Simulation summary

When Al2Rh3Ta [P4/mmm, no. 123] is calculated with PBEsol with spin–orbit coupling, the ρ_a(300 K) is 9.2 μΩ·cm and the c-axis resistivity at 300 K is 7.9 μΩ·cm.
When Ag3YTe3 [R-3, no. 148] is calculated with r2SCAN+rVV10 and r2SCAN, the mean longitudinal optical phonon energy is 19 meV.